{"compound": "zinc-blende ZnTe", "system": "H_Te, charge +1, H relaxed off the site, like an interstitial beside a vacancy", "method": "hybrid DFT (HSE06)", "d(H–Zn) for the 2 closest Zn neighboring H or its starting site [angstrom]": 1.80, "H–Zn stretching force constant for the 2 nearest Zn atoms among the neighbors of H and of its initial site [eV/Å²]": 1.5, "H–Zn distance (3rd to 4th nearest Zn among the neighbors of H and of its initial site) [angstrom]": 4.03, "stretching constant k(H–Zn) for the 3rd–4th nearest Zn among atoms neighboring H or its starting site [eV/Å²]": -0.1}